Calculated properties

RbTlRhCl6 in P312 | r2SCAN+rVV10 | magnetic moment per atom: 0.00 μB/atom
hexagonal Bi2Ge2Te5 in P-3m1 | r2SCAN+rVV10 | mean Bader effective charge Q_B of Bi: 0.74 e | mean Bader effective charge Q_B of Ge: 0.46 e | mean Bader effective charge Q_B of Te: -0.48 e